the reaction C2H4* → 2 CH2* on Al-terminated D023-ZrAl3(110)
functional: rev-vdW-DF2
breaking C–C bond length in the transition state: 2.31 Å
modulus of the imaginary harmonic frequency of the transition structure on a rigid slab: 406 cm-1
net Bader charge of the adsorbate at the transition state: -1.80 e
zero-point energy correction to the forward activation energy: -0.11 eV

the reaction CHCHCCCHCHC* → CCHCHCC* + C2H2* on Ir(100)
functional: rev-vdW-DF2
breaking C–C bond length in the transition state: 2.02 Å
modulus of the imaginary harmonic frequency of the transition structure on a rigid slab: 468 cm-1
net Bader charge of the adsorbate at the transition state: -1.02 e
zero-point energy correction to the forward activation energy: -0.07 eV

bond scission of adsorbed CH₂C(C)CH₂ that gives CH₂CC* and CH₂* on the Al-terminated (101̄1) surface of Ni₂Al₃
functional: rev-vdW-DF2
breaking C–C bond length in the transition state: 2.24 Å
modulus of the imaginary harmonic frequency of the transition structure on a rigid slab: 273 cm-1
net Bader charge of the adsorbate at the transition state: -3.19 e
zero-point energy correction to the forward activation energy: -0.11 eV